amorphous HfO2 with 6.7 OH per nm², H2O adsorbed on a full inhibitor layer of trimethoxy(phenyl)silane (bound by SiPh(OMe)3 + H* → SiC8H11O2* + CH4O; 2.5 per nm²), 1.19 nm² cell by transition-state theory on HSE06-D3(BJ)//r2SCAN+rVV10 (remark: r2SCAN+rVV10 missed its lab check on layers' densities and losses; one patch of a glass that a learned potential made) => Arrhenius activation energy of molecular desorption (250 °C) 0.51 eV, log10 of the rate constant of molecular desorption in s⁻¹ (150 °C) 10.4, log10 of the rate constant of molecular desorption in s⁻¹ (250 °C) 11.6, log10 of the rate constant of molecular desorption in s⁻¹ (350 °C) 12.4, log10 of the rate constant of molecular desorption in s⁻¹ (450 °C) 12.9
bare Cu(111) surface, bis(ethylcyclopentadienyl)ruthenium adsorbed on a full inhibitor layer of butanoic acid (bound by nPrCOOH → C4H7O2* + ½ H2; 6.1 per nm²), surface cell area 1.48 nm², p = 10 Pa by transition-state theory on r2SCAN+rVV10 (remark: not checked against measurements; with estimated vibrations) => log10 of the equilibrium fractional coverage by the intact molecule, ignoring reactions (250 °C) -10.2
amorphous Si3N4 with 4.3 NH2 and 4.3 NH per nm², reaction N-H* + Mn(iPr-amd)2 → N-Mn(iPr-amd)* + HiPr-amd (Mn(iPr-amd)2 = bis(N,N'-diisopropylacetamidinato)manganese), 2.33 nm² cell, gas at 10 Pa by transition-state theory on rev-vdW-DF2//r2SCAN+rVV10 (remark: this method missed its lab check on sticking probabilities; a higher saddle may lie on the way; its edge-sharing tetrahedra may be unusually reactive; one patch of a glass that a learned potential made; the adsorbed molecule has a nearly broken bond; the slab has a lower form) => Arrhenius activation energy of the reaction from the adsorbed state (250 °C) 0.02 eV, log10 of the rate constant of the reaction from the adsorbed state in s⁻¹ (250 °C) 12.7
clean (001) surface of C54-TiSi<sub>2</sub>, reaction Ru(C6H6)(chd) → C12H13Ru* + H* (by C-H scission; Ru(C6H6)(chd) = (benzene)(1,3-cyclohexadiene)ruthenium), 1.57 nm² supercell by rev-vdW-DF2//r2SCAN+rVV10 (remark: r2SCAN+rVV10 missed its lab check on barriers; a higher saddle may lie on the way; the slab has a lower form) => transition-state energy (relative to the separated reactants) -2.33 eV
bare NiAl(110), full inhibitor layer of butanethiol (bound by BuSH → C4H9S* + ½ H2), 0.92 nm² cell, 6.5 molecules per nm² by r2SCAN+rVV10 => work function 2.62 eV
amorphous WO3 with 4.1 OH per nm² (a model of tungsten's native oxide), tetrakis(dimethylamido)hafnium adsorbed on a full inhibitor layer of butylphosphonic acid (bound by BuPO3H2 + OH* → PC4H10O3* + H2O; 1.4 per nm²), 1.46 nm² cell by optB88-vdW//r2SCAN+rVV10 (remark: not checked against measurements; one patch of a glass that a learned potential made) => molecular adsorption energy (negative if bound) -1.73 eV
F-terminated amorphous Al<sub>2</sub>O<sub>3</sub> (7.2 F nm⁻²), reaction [C5H15NSi]* + HfCl4 → [C5H15NSi]·HfCl4 at a full inhibitor layer of (dimethylamino)trimethylsilane (bound by SiMe3(NMe2) → SiMe3(NMe2)*; 0.9 per nm²), surface cell area 1.11 nm², p = 10 Pa by transition-state theory on ωB97M-V//r2SCAN+rVV10 (remark: not checked against measurements; one patch of a glass that a learned potential made; the slab has a lower form; with estimated vibrations) => log10 of the net rate per site in s⁻¹, ignoring competing reactions (150 °C) -19.6, log10 of the net rate per site in s⁻¹, ignoring competing reactions (250 °C) -13.5, log10 of the net rate per site in s⁻¹, ignoring competing reactions (350 °C) -10.7
bare Ru(0001) surface, tetrakis(dimethylamido)hafnium adsorbed on a full inhibitor layer of p-toluidine (bound by toluidine → C7H8N* + ½ H2; 1.9 per nm²), 1.57 nm² supercell by optB88-vdW//r2SCAN+rVV10 (remark: not checked against measurements) => molecular adsorption energy (negative if bound) -1.01 eV
amorphous SiO<sub>2</sub> with 4.1 OH/nm², Mo(CO)6 adsorbed on a full inhibitor layer of octylphosphonic acid (bound by OctPO3H2 + OH* → PC8H18O3* + H2O; 4.1 per nm²), less one molecule per cell,, surface cell area 1.45 nm², p = 10 Pa by transition-state theory on optB88-vdW//r2SCAN+rVV10 (remark: not checked against measurements; one patch of a glass that a learned potential made; the reference layer relaxed to a lower form; the slab has a lower form; with estimated vibrations) => log10 of the equilibrium fractional coverage by the intact molecule, ignoring reactions (250 °C) -6.6
NH-covered TiN(111) with one group on every site that the next nitrogen layer would occupy, reaction Mo(CO)6 → Mo(CO)5* + CO, 0.93 nm² supercell by r2SCAN+rVV10 (remark: this method missed its lab check on barriers; a lower path may exist) => activation barrier (from the adsorbed state) 1.29 eV, transition-state energy (relative to the separated reactants) 0.83 eV
hydroxylated m-ZrO<sub>2</sub>(-111) with 4.5 × 10¹⁴ bridging OH/cm², reaction [C6H5N]H* + Zr(NMe2)4 → [C6H5N]Zr(NMe2)3* + HNMe2 (Zr(NMe2)4 = tetrakis(dimethylamido)zirconium) at a full inhibitor layer of aniline (bound by aniline + OH* → C6H6N* + H2O; 2.3 per nm²), less one molecule per cell,, 1.33 nm² supercell by optB88-vdW//r2SCAN+rVV10 (remark: not checked against measurements) => transition-state energy (relative to the separated reactants) -0.84 eV, activation barrier (from the adsorbed state) 1.24 eV, reaction energy (from the separated reactants to the adsorbed products) -2.03 eV, reaction energy (from the separated reactants to the separated products) -2.36 eV
bare W(110) surface, reaction C8H18O3P* + H2 → OctPO3H2 + H* at a full inhibitor layer of octylphosphonic acid (bound by OctPO3H2 → PC8H18O3* + ½ H2; 5.4 per nm²), 1.48 nm² supercell by RPBE//r2SCAN+rVV10 (remark: r2SCAN+rVV10 missed its lab check on layers' densities and losses) => activation barrier (from the adsorbed state) 1.01 eV, transition-state energy (relative to the separated reactants) 1.35 eV, reaction energy (from the separated reactants to the adsorbed products) 1.18 eV, reaction energy (from the separated reactants to the separated products) -1.26 eV, desorption energy of the gaseous product -2.44 eV